DFT results

| formula | system | method | remark | result |
|---|---|---|---|---|
| bare TiN(100) | reaction RuCpEt(CO)2 → Ru(C5H5)Et(CO)* + CO* (RuCpEt(CO)2 = dicarbonyl(cyclopentadienyl)(ethyl)ruthenium) at a full inhibitor layer of butanethiol (bound by BuSH → C4H9S* + ½ H2; 5.6 per nm²), less one molecule per cell,, 1.78 nm² cell | r²SCAN+rVV10 | not checked against measurements; a higher saddle may lie on the way; a spectator ligand has slipped on or left its metal; an unconfirmed saddle; its electronic state is in doubt; the inhibitors move aside, over an unknown barrier; the reference layer relaxed to a lower form | activation energy E_a referenced to the adsorbed state 2.95 eV |
| hydroxylated monoclinic HfO₂(-111) slab with a terminal OH density of 2.3 nm⁻² and a bridging OH density of 2.3 nm⁻² | reaction C3H9OSi* + H* → C3H10OSi at a full inhibitor layer of (dimethylamino)trimethylsilane (bound by SiMe3(NMe2) + H* → SiC3H9* + C2H7N; 3.1 per nm²), surface cell area 1.31 nm² | ωB97M-V//r²SCAN+rVV10 | r2SCAN+rVV10 missed its lab check on layers' densities and losses; a lower path may exist | activation energy 1.05 eV |
| methyl-functionalized amorphous SiO₂ (model of SiOCH) with 2.8 Si-CH₃/nm² and 1.4 OH/nm² | reaction O-H* + Si(NCO)4 → O-Si(NCO)3* + HNCO, surface cell area 1.45 nm² | r²SCAN+rVV10 | this method missed its lab check on barriers; one patch of a glass that a learned potential made; the slab may have a lower form | activation energy E_a referenced to the adsorbed state 1.47 eV; energy of the transition state with respect to the separated reactants 0.54 eV |
| clean Mo(110) | reaction MoCl5 → MoCl4* + Cl* at a full inhibitor layer of phenylphosphonic acid (bound by PhPO3H2 → PC6H6O3* + ½ H2; 2.0 per nm²), surface cell area 1.54 nm² | optB88-vdW//r²SCAN+rVV10 | not checked against measurements; from a constrained structure, not a true saddle; the adsorbed precursor is ionized, so this holds only at about one per cell; the inhibitors move aside, over an unknown barrier | activation energy E_a referenced to the adsorbed state 1.17 eV |
| 2×1 reconstruction of the Si₀.₅Ge₀.₅ (100) surface terminated with one hydrogen per dimerized atom | reaction Si-H* + SiH3Cl → Si-Cl* + SiH4, surface cell area 1.22 nm² | ωB97M-V//r²SCAN+rVV10 | r2SCAN+rVV10 missed its lab check on barriers; one random arrangement of the alloy | activation energy E_a referenced to the adsorbed state 1.86 eV; energy of the transition state with respect to the separated reactants 1.51 eV |
| NH₂/H-terminated Si(100)-(2×1) (one of each per dimer, all NH₂ on the same side of the dimer row) | reaction MoCl5 → MoCl5* (in which the surface's Si-Si bond parts), surface cell area 1.18 nm² | optB88-vdW//r²SCAN+rVV10 | r2SCAN+rVV10 missed its lab check on barriers; includes a rearrangement of the surface; the adsorbed molecule has a nearly broken bond | activation energy E_a referenced to the adsorbed state 1.46 eV |
| β-Si3N4(0001) with 6.0 OH and 6.0 NH per nm², carrying the product of O-H* + Mo(C6H6)2 → O-Mo(C6H6)(C6H6·H)* | reaction Mo(C6H6)(C6H6·H)* + H2 → MoH(C6H6)(C6H6·H)* + H* (with that H on an atom that held the fragment), surface cell area 1.50 nm² | r²SCAN+rVV10 | not checked against measurements; a higher saddle may lie on the way; a lower path may exist; the slab has a lower form | activation energy E_a referenced to the adsorbed state 1.00 eV; energy of the transition state with respect to the separated reactants 0.92 eV |
| amorphous Al₂O₃ with 7.2 OH/nm² | reaction C6H12BO3* + H* → C6H13BO3 at a full inhibitor layer of pinacolborane (bound by HBpin + H* → BC6H12O2* + H2; 2.7 per nm²), surface cell area 1.11 nm² | rev-vdW-DF2//r²SCAN+rVV10 | r2SCAN+rVV10 missed its lab check on layers' densities and losses; one patch of a glass that a learned potential made; the slab has a lower form | activation energy 0.64 eV; E_rxn, adsorbed final state 0.53 eV; ΔE_r (gaseous product desorbed) 1.29 eV; reaction energy for desorption of the gaseous product 0.76 eV |